Simulation summary

Calculations on CoPdPt₂ in R3̄m (species: O2) with r²SCAN yield an exothermicity of the O₂ uptake reaction of 4.22 eV per molecule and an O₂ uptake by weight in the first reaction step of 2.4 %. With r²SCAN, we obtain for Sc2Hf3B2C4 in P63/mmc (species: O2) an exothermicity of the O₂ uptake reaction of 12.13 eV per molecule and an O₂ uptake by weight in the first reaction step of 1.3 %. Calculations on V2Re in I4/mmm (species: O2) with r²SCAN yield an exothermicity of the O₂ uptake reaction of 8.67 eV per molecule and an O₂ uptake by weight in the first reaction step of 2.2 %.